First-principles data

When La3YAs4 (space group Cmmm) is calculated with PBEsol (remark: without LO-TO splitting), the highest phonon wavenumber at q = 0 (without LO–TO splitting) is 180 1/cm.